First-principles data

At the r²SCAN+rVV10 level, BiSiSe3 (R-3, no. 148) shows a ΔHf of -0.48 eV atom⁻¹.
At the r²SCAN+rVV10 level, Ta4Ba2Se5S3 (Cm, no. 8) shows a ΔHf of -1.43 eV atom⁻¹.